formula  system  method  remark  core-level Ru 3d5/2 binding energy (from the Fermi level, calibrated to one measured line) [eV]  core-level Ru 3d5/2 binding-energy shift (relative to the substrate's own line) [eV]  initial-state part of the Ru 3d5/2 shift (relative to the substrate's own line) [eV]  final-state (screening) part of the Ru 3d5/2 shift (relative to the substrate's own line) [eV]
(2×2)-O_hcp/Ru(0001) at θ_O = 0.25  surface Ru atom (bonded to 9 Ru, and to C of the adsorbate; 1.1 Å below the adsorbate-free surface's top heavy atom) beside intact adsorbed CpH, at a coverage of 0.99/nm²  r²SCAN ΔSCF on r²SCAN+rVV10 geometries  its lab check passed, but had no case like this; a bond of the surface opens  279.61  -0.38  -0.33  -0.05